| Formula | Method | Remark | Computed E<sub>g</sub> including tail states [eV] |
|---|---|---|---|
| amorphous Si<sub>0.9</sub>Sr<sub>0.1</sub>O<sub>x</sub> | HSE06 | a learned potential made the glass | 5.57 |
| amorphous Si<sub>0.54</sub>Mg<sub>0.46</sub>O<sub>1.54</sub> | HSE06 | a learned potential made the glass | 5.55 |
| amorphous Mg<sub>0.51</sub>Si<sub>0.49</sub>O<sub>1.49</sub> | r2SCAN | a learned potential made the glass | 4.21 |